{"compound": "interstitial O near the interface of amorphous HfO2 on amorphous InGaZnO4", "system": "0.5 Å into the amorphous HfO2 from interface 1, bonded to 1 O + 1 Zn at charge +2, bonded to 1 Hf + 1 In + 1 Zn at charge -2", "method": "HSE06", "remark": "one site in one model; its depth differs with its charge; this method missed its lab check", "a_iso (17O, atom with the most spin, q = +1) [MHz]": -48.5}
{"compound": "IGZO", "space_group": "R3m", "system": "substitutional Ge impurity at the Zn site (GeZn)", "method": "r2SCAN", "net atomic charge of Ge from Bader analysis, defect charge state +2 [e]": 2.45}
{"compound": "amorphous SiO2 with 4.1 OH per nm²", "system": "MoOCl4 adsorbed on a full inhibitor layer of butylphosphonic acid (bound by BuPO3H2 + OH* → PC4H10O3* + H2O; 3.4 per nm²), 1.45 nm² cell", "method": "transition-state theory on rev-vdW-DF2//r2SCAN+rVV10", "remark": "not checked against measurements; one patch of a glass that a learned potential made; the slab has a lower form; with estimated vibrations", "log10 of the molecular desorption rate constant in s⁻¹ at 250 °C": 12.4}
{"compound": "SiI4 adsorbed on bare Si(100), with buckled dimers (p(2×2))", "system": "coverage 0.85 per nm², reacted: split into SiI2 (on Si) and 2 × I (on Si), 2 I-Si bonds opened", "method": "ωB97M-V//r2SCAN+rVV10", "remark": "the same calculation in r2SCAN+rVV10 missed its lab check; other products may be lower", "E_ads for reactive adsorption from the gas phase (negative if exothermic) [eV]": -4.28}
{"compound": "amorphous Si3N4 with 4.3×10¹⁴ cm⁻² NH2 and 4.3×10¹⁴ cm⁻² NH", "system": "AsH3 adsorbed, A = 1.16 nm², P = 10 Pa", "method": "transition-state theory on r2SCAN+rVV10", "remark": "not checked against measurements; one patch of a glass that a learned potential made; the slab has a lower form", "log₁₀ of the equilibrium fractional surface coverage of the undissociated molecule at 250 °C, reactions excluded": -7.8}
{"compound": "Rh(111) (clean surface)", "system": "surface Rh atom (bonded to 9 Rh, and to O of the adsorbate; level with the adsorbate-free surface's top heavy atom) beside intact adsorbed RuO4, coverage = 1.01/nm2", "method": "RPBE ΔSCF on r2SCAN+rVV10 geometries", "remark": "its lab check passed, but had no case like this; partly dissociated, with a bond stretched by over 18%; at best metastable, as a reacted form is lower", "binding energy of the Rh 3d5/2 photoemission line (zero at the Fermi level, calibrated using one measured line) [eV]": 306.77, "binding energy offset of the rhodium 3d5/2 photoemission peak from the substrate's own peak [eV]": -0.45}
{"compound": "bare Ge(100) with tilted surface dimers in a p(2×2) arrangement", "system": "etch step (*Ge)2(*GeCl)GeCl → the surface without it + GeCl2(g) (GeCl2 leaving, with its neighbour's Cl; once the site has reacted with 1 Cl2), 1.28 nm² supercell", "method": "r2SCAN+rVV10", "remark": "it's only for a move to another site; other bonds change too; the saddle covers only part of the step; the saddle may be that of another motion", "ΔE_ZPE for the activation barrier [eV]": -0.05}
{"compound": "Pca2₁ Hf0.25Zr0.75O2 with 12.5% Y on cation sites, compensated by vacancies on 3.12% of O sites", "system": "fully relaxed Zr21Hf7Y4O62 supercell, one special quasi-random structure", "method": "HSE06", "remark": "not checked against measurements; a more distorted form of the stress-free polar phase is lower", "Hill average of the bulk modulus, K_H [GPa]": 203, "shear modulus (Voigt–Reuss–Hill average) [GPa]": 89}
{"compound": "tBuNH2 adsorbed on bare anatase TiO2(101)", "system": "molecular adsorbate, areal density 0.86 nm⁻²", "method": "r2SCAN+rVV10", "min. d(N–Ti), adsorbate N to surface Ti [Å]": 2.28, "shortest H···O hydrogen-bond distance (adsorbate N-H donor) [Å]": 2.29, "maximum change in C–N bond length upon adsorption [Å]": 0.022}
{"compound": "the gas-phase dissociative electron attachment e⁻ + c-C4HF7 → C4HF6⁻ (SMILES F[C]1C(F)C(F)(F)C1(F)F) + F", "system": "parent molecule: heptafluorocyclobutane", "method": "r2SCAN-D4//ωB97X-D3(BJ)", "remark": "not checked against measurements", "thermochemical threshold at 0 K [eV]": 2.16}
{"compound": "a 4-atom Au cluster on Mo(110)", "system": "unreacted with the surface", "method": "RPBE", "remark": "the same calculation in r2SCAN+rVV10 missed its lab check; a larger cell may hold a lower, longer shape", "energy of the heaped or upright form less the flat-lying form [eV]": 0.73}
{"compound": "a free-standing (001) film of 8 cation layers cut from polar orthorhombic (Pca21) ZrO2", "system": "polar axis c, with 2 H2O taken up on each face and 1 × (H⁺ taken off on the positive face and H⁺ added on the negative face) per 27 Å² cell", "method": "r2SCAN+rVV10", "remark": "not checked against measurements", "cation interlayer relaxation Δd_7,8 vs. bulk (counted from the P+ surface) [%]": -0.6}
{"compound": "gaseous IrOBr2⁻", "system": "triplet, anion of: dibromooxoiridium", "method": "r2SCAN-D4//ωB97X-D3(BJ)", "remark": "the singlet is spin-contaminated, so the true gap is probably about twice this", "singlet–triplet electronic energy gap (E_S − E_T) [eV]": 0.12}
{"compound": "aqueous cleavage of the Si-Si bond of SiH2(OH)-SiH2BH3⁻ (a cluster model of boron-doped silicon) by OH⁻", "system": "associative pathway, 3 additional explicit waters, etchant concentration 1 mol/L", "method": "ωB97M-V/SMD//B3LYP-D4", "remark": "this method missed its lab check; continuum solvation is poor at so high a charge", "electronic energy change from the isolated reactants to the product complex [kJ mol⁻¹]": -171.4}
{"compound": "single As_Al defect 1.1 Å beneath the Al-terminated Al3Ti(110) surface", "method": "RPBE on rescaled rev-vdW-DF2 geometries", "remark": "the same calculation in rev-vdW-DF2 missed its lab check on pure metals", "substitution energy of As for Al (As referenced to gas-phase AsH3 minus 3/2 H2, Al to solid Al) [eV]": -0.74, "segregation energy relative to the equivalent site 4.0 Å below the surface (negative if this site is favored) [eV]": -0.12}
{"compound": "gas-phase dissociative ionization e⁻ + RhCp(C4H6) → RhCp + 1,3-C4H6⁺ + 2 e⁻", "system": "ligand: butadiene", "method": "PBE0-D3(BJ)//ωB97X-D3(BJ)", "remark": "not checked against measurements", "thermochemical threshold at 0 K [eV]": 11.97}